Computed values

Q: What does r2SCAN ΔSCF on r2SCAN+rVV10 geometries give for a surface Ni atom (bonded to 4 Si, and to I of the adsorbate; level with the adsorbate-free surface's top heavy atom; one of 4 alike) beside reacted SiI4 (split into I2Si (on Ni and Si) and 2 × I (on Ni and Si)) on clean NiSi(010) slab (Miller indices referred to the Pnma cell with b shortest) (coverage 0.89 per nm²) (remark: its lab check passed, but had no case like this; the thin slab distorts; the surface is metastable, as it has a lower form; its calibration, in a metal, may not carry over; other products may be lower)?
A: The core-level Ni 2p3/2 binding energy (from the Fermi level, calibrated to one measured line) is 852.86 eV.

Task: estimate the RPBE ΔSCF on r2SCAN+rVV10 geometries result for a surface Ni atom (bonded to H, 6 Al and 4 Ni, and to 2 B of the adsorbate; level with the adsorbate-free surface's top heavy atom) beside reacted B2H6 (split into B2H5 (on Al and Ni) and H (on Ni)) on bare NiAl(110) (coverage 1.08 per nm²) (remark: its lab check passed, but had no case like this; other products may be lower).
Answer: core-level Ni 2p3/2 binding energy (from the Fermi level, calibrated to one measured line) 853.25 eV and core-level Ni 2p3/2 binding-energy shift (relative to the substrate's own line) 0.38 eV